Calculated properties

Sb8Se9S3 [P-1] / the study of doping limits (r²SCAN+rVV10, against HSE06's band edges) / n-type pinning energy below the CBM: 0.296 eV / E_pin(p-type) − E_VBM: 0.12 eV
HoSBr [Pmmn] / the study of doping limits (r²SCAN+rVV10, against HSE06's band edges) / n-type pinning energy below the CBM: -0.36 eV / E_pin(p-type) − E_VBM: 0.96 eV
Bi4GeTe7 [P-3m1] / the study of doping limits (r²SCAN+rVV10, against HSE06's band edges) / n-type pinning energy below the CBM: 0.527 eV / E_pin(p-type) − E_VBM: 0.38 eV
MgCd2Te2S [Imm2] / the study of doping limits (r²SCAN+rVV10, against HSE06's band edges) / n-type pinning energy below the CBM: -0.18 eV / E_pin(p-type) − E_VBM: -0.36 eV
Zn2TeSe [R3m] / the study of doping limits (r²SCAN, against HSE06's band edges) / n-type pinning energy below the CBM: -0.24 eV / E_pin(p-type) − E_VBM: -0.68 eV
Sr5Ga6O14 [P21/c] / the study of doping limits (r²SCAN, against HSE06's band edges) / n-type pinning energy below the CBM: 0.53 eV
BeAl2SiN4 [I-42m] / the study of doping limits (r²SCAN, against HSE06's band edges) / n-type pinning energy below the CBM: 0.22 eV / E_pin(p-type) − E_VBM: 2.49 eV / larger of the doping-limit offsets E_C − E_lim(n) and E_lim(p) − E_V: 2.49 eV
AgCuZnSiTe4 [I-4] / the study of doping limits (r²SCAN+rVV10, against HSE06's band edges) / n-type pinning energy below the CBM: 0.76 eV / E_pin(p-type) − E_VBM: -0.07 eV
Ga4SnSb2Se [I-42m] / the study of doping limits (r²SCAN+rVV10, against HSE06's band edges) / n-type pinning energy below the CBM: 0.45 eV / E_pin(p-type) − E_VBM: 0.16 eV / lower of the two doping limits, each measured into the gap from its band edge: 0.16 eV
ZnSnSbP [Cc] / the study of doping limits (r²SCAN, against HSE06's band edges) / n-type pinning energy below the CBM: 0.15 eV / E_pin(p-type) − E_VBM: -0.29 eV / lower of the two doping limits, each measured into the gap from its band edge: -0.29 eV
GaS2 [P-1] / the study of doping limits (r²SCAN+rVV10, against HSE06's band edges) / n-type pinning energy below the CBM: 1.28 eV
NdBiAl2O6 [Imm2] / the study of doping limits (r²SCAN, against HSE06's band edges) / n-type pinning energy below the CBM: 1.54 eV
CuGaTeS [Cc] / the study of doping limits (r²SCAN, against HSE06's band edges) / n-type pinning energy below the CBM: 0.64 eV / E_pin(p-type) − E_VBM: -0.23 eV
AgZn2InTe4 [I-42m] / the study of doping limits (r²SCAN+rVV10, against HSE06's band edges) / n-type pinning energy below the CBM: 0.561 eV / E_pin(p-type) − E_VBM: 0.25 eV
TaVO5 [P4/n] / the study of doping limits (r²SCAN, against HSE06's band edges) / n-type pinning energy below the CBM: -0.75 eV
BeZnGe2As4 [I-4] / the study of doping limits (r²SCAN, against HSE06's band edges) / n-type pinning energy below the CBM: 0.267 eV / E_pin(p-type) − E_VBM: -0.30 eV